the reaction CH3CH2OH* → CH2CH2OH* + H* on Ir(111) by r2SCAN+rVV10//rev-vdW-DF2 (remark: the same calculation in rev-vdW-DF2 missed its lab check) => E_a from the adsorbed reactant 0.55 eV, apparent activation barrier, referenced to the gas-phase reactant -0.45 eV
reaction CH2CH* → CH2* + CH* on Si-terminated PtSi(011) (axes b < a < c) by optB88-vdW//rev-vdW-DF2 (remark: the same calculation in rev-vdW-DF2 missed its lab check) => E_a from the adsorbed reactant 2.19 eV
reaction CH2CCH* → CH2* + CHC* on Si-terminated IrSi(011) (axes b < a < c) by r2SCAN+rVV10//rev-vdW-DF2 (remark: the same calculation in rev-vdW-DF2 missed its lab check) => E_a from the adsorbed reactant 1.69 eV
CH3CH2CH2* → CH3CHCH2* + H* step on the Si-terminated RhSi(011) slab (MnP prototype, axes b < a < c) by RPBE//rev-vdW-DF2 => E_a from the adsorbed reactant 1.33 eV